Calculated properties

When CoNi$_{2}$InSb (space group P3m1, no. 156) (in the unit cell of PdNi$_{2}$InSb) is calculated with DFT-r2SCAN, the elastic stiffness coefficient c$_{33}$ is 162.9 GPa, the elastic stiffness coefficient c$_{44}$ is 43.13 GPa, the isotropic Poisson ratio (VRH) is 0.306, the polycrystalline P-wave velocity is 4.314 km s⁻¹, the shear sound speed (polycrystalline) is 2.280 km s⁻¹ and the elastic-constant Debye temperature T$_{D}$ is 299.0 K.